Computed values

- Cl-decorated V_S near the interface between amorphous HfO2 and monolayer WS2, 1.5 Å from interface 1, on the WS2 monolayer side: HISS (remark: one site in one model; includes a wider rearrangement of the stack; its depth differs with its charge; the same calculation in HSE06 missed its lab check) thermodynamic charge transition level ε(+1/-1) relative to the valence band maximum of monolayer WS2 1.55 eV, thermodynamic charge transition level ε(-1/-2) relative to the valence band maximum of monolayer WS2 1.45 eV